DFT results

Formula & Space group & Functional & Result \\
\hline
Hf3ZrC4 & Pm-3m & r2SCAN+rVV10 & enthalpy of formation -1.10 eV/atom \\
PaSbO5 & #64 & r²SCAN & enthalpy of formation -2.61 eV/atom \\
RhSn2 & Fm-3m & r²SCAN & enthalpy of formation -0.40 eV/atom \\
NiPtSi & F-43m & r²SCAN & atomic volume 13.8 A^3/atom \\